First-principles data

## monoclinic GaAlO3
r2SCAN meta-GGA results
band edge's slope at 300 K (conduction edge at a fixed lattice): -0.26 meV/K
band edge's zero point shift (conduction edge at a fixed lattice): -201 meV
band edge's shift at 300 K (conduction edge at a fixed lattice): -239 meV

## ordered In0.25Ga0.75N [Cm]
r2SCAN meta-GGA results
band edge's slope at 300 K (conduction edge at a fixed lattice): -0.12 meV/K
band edge's zero point shift (conduction edge at a fixed lattice): -63 meV
band edge's shift at 300 K (conduction edge at a fixed lattice): -83 meV

## chalcopyrite In0.5Ga0.5As
r2SCAN meta-GGA results
band edge's slope at 300 K (valence edge at a fixed lattice): 0.13 meV/K
band edge's zero point shift (valence edge at a fixed lattice): 17 meV
band edge's shift at 300 K (valence edge at a fixed lattice): 45 meV

## RbNbTe2 [P-6m2]
r2SCAN meta-GGA results
band edge's slope at 300 K (conduction edge at a fixed lattice): -0.27 meV/K
band edge's zero point shift (conduction edge at a fixed lattice): -30 meV
band edge's shift at 300 K (conduction edge at a fixed lattice): -91 meV